SiO2(101) (α-cristobalite, single SiOH: 4.9 nm⁻²), surface O atom (bonded to Si, and to Si of the adsorbate; level with the adsorbate-free surface's top heavy atom) beside the adsorbed product of the step O-H* + SiH2I2 → O-SiH2I* + HI, at a coverage of 0.61/nm² | r2SCAN on r2SCAN+rVV10 geometries (remark: the product may have lower forms) | ground-state QTAIM charge of O -1.63 e | atoms-in-molecules (AIM) charge on O with the core vacancy present and its charge counted -0.91 e
aqueous-phase reaction between HF and Si(NH2)3(NHSi(NH2)3) producing SiF(NH2)3 and Si(NH2)4, pure water as a continuum only, non-dissociated solutes at 1 mol/L | r2SCAN-D4/SMD//B3LYP-D4 (remark: checked against only a few measurements; the continuum hydrates HF too weakly) | G(products) − G(reactants) at 25 °C -93.2 kJ mol⁻¹
Al(C2H5)(EtCp) adsorbed on Al/Ni-terminated NiAl(110) | rev-vdW-DF2 | shortest Al-Ni distance (adsorbate Al, surface Ni) 2.42 Å | shortest bond from adsorbate Al to surface Al 2.89 Å | shortest C-Al distance (adsorbate C, surface Al) 2.49 Å | d_max(Al-C) within the adsorbate 2.34 Å | maximum C-C bond length within the adsorbate 1.54 Å
calcium-doped tetragonal Hf0.5Zr0.5O2 (space group P42/nmc) with Ca on 6.25% of its cation sites and compensating vacancies on 3.12% of its O sites, εxx = εyy = +2% referred to the polar phase's (111) plane, this phase's own lowest-energy orientation, one SQS realization, Hf15Zr15Ca2O62 | PBEsol (remark: not checked against measurements; the tetragonal cell is distorted, and is tetragonal only on average) | direction-averaged optical permittivity 5.18
aqueous conversion of [Ba(C2H6O7P2)(H2O)6] (distorted capped square antiprismatic, singlet, ligand bound by 1 alcohol OH and 2 phosphoryl O, protonated at coordinated alcohol O and phosphoryl O ×2) to [Ba(C2H6O7P2)(H2O)7] (capped square antiprismatic, singlet, ligand bound by 2 phosphoryl O, protonated at alcohol O and phosphoryl O ×2), balanced by liquid water; ligand, in any protonation state: 1-hydroxyethane-1,1-diphosphonate | ωB97M-V/SMD//B3LYP-D4 with no outer waters (remark: not checked against measurements) | standard free energy change ΔG° at 25 °C 17.2 kJ mol⁻¹
gaseous TiF2(NH2)⁻, singlet, anion of: amidodifluorotitanium | ωB97M-V//ωB97X-D3(BJ) (remark: a ground state's spin is unsure; spin-contaminated) | relative electronic energy of the triplet (singlet = 0) 0.01 eV
Ru(0001) slab with an ordered (2×2) overlayer of O adatoms in threefold hcp positions (¼ monolayer), S atom (bonded to H and C, and to Ru of the surface; donating an H bond to O) of intact adsorbed EtSH, at a coverage of 0.99/nm² | r2SCAN on r2SCAN+rVV10 geometries | ground-state QTAIM charge of S 0.00 e | atoms-in-molecules (AIM) charge on S with the core vacancy present and its charge counted -0.13 e | Bader electrons gained by the adsorbate upon core-hole creation (overestimates the charge transfer) 0.61
wurtzite Al0.83Sc0.17N with 16.7% Y on the cation sublattice, unstressed, disorder represented by a single Al32Sc8Y8N48 quasirandom cell | r2SCAN+rVV10 | effective coordination number around N 3.6 | average bond distance of N to its bonded neighbors 1.956 Å